Simulation summary

orthorhombic SrCaMnS$_3$ (space group Cmcm)
functional: r2SCAN and HSE06
electronic permittivity: 4.61
ionic permittivity: 5.97
refractive index: 2.15
birefringence: 0.098
reflectance below the gap: 0.133
electronic polarisability: 18.6 Å³ per formula unit

orthorhombic strontium metasilicate (SrSiO$_3$) (space group P2$_1$2$_1$2$_1$)
functional: DFT (r2SCAN)
electronic permittivity: 2.75
ionic permittivity: 7.17
refractive index: 1.66
birefringence: 0.008
reflectance below the gap: 0.061
electronic polarisability: 6.24 Å³ per formula unit
experiment: SrSiO3 (monoclinic): refractive index = 1.637 (at 589 nm, larger of two listed indices)

NiRhF4 (space group P-1)
functional: r2SCAN+U and HSE06
electronic permittivity: 3.37
ionic permittivity: 2.91
refractive index: 1.84
birefringence: 0.299
reflectance below the gap: 0.087
electronic polarisability: 7.34 Å³ per formula unit

trigonal zirconium selenite (Zr(SeO$_3$)$_2$) (space group P$\bar{3}$m1)
functional: r2SCAN and r2SCAN+rVV10
remark: has imaginary modes
electronic permittivity: 3.68
refractive index: 1.92
birefringence: 0.274
reflectance below the gap: 0.099
electronic polarisability: 15.8 Å³ per formula unit
highest polar longitudinal frequency: 972 cm-1

monoclinic Ca$_2$YMoO$_6$ (space group P2$_1$/c)
functional: r2SCAN+U and HSE06
electronic permittivity: 4.36
ionic permittivity: 26.2
refractive index: 2.09
birefringence: 0.039
reflectance below the gap: 0.124
electronic polarisability: 16.3 Å³ per formula unit

SrGaAlS4 (space group P4/nbm)
functional: DFT (r2SCAN)
electronic permittivity: 4.52
ionic permittivity: 3.94
refractive index: 2.13
birefringence: 0.174
reflectance below the gap: 0.130
electronic polarisability: 21.5 Å³ per formula unit

monoclinic lanthanum dititanate (La$_2$Ti$_2$O$_7$) (space group C2/m)
functional: DFT (r2SCAN)
electronic permittivity: 3.86
ionic permittivity: 8.55
refractive index: 1.96
birefringence: 0.046
reflectance below the gap: 0.106
electronic polarisability: 21.1 Å³ per formula unit

wurtzite-stannite copper cadmium germanium sulfide (space group Pmn2$_1$)
functional: DFT (r2SCAN)
electronic permittivity: 7.84
ionic permittivity: 2.45
refractive index: 2.80
birefringence: 0.127
reflectance below the gap: 0.224
electronic polarisability: 26.3 Å³ per formula unit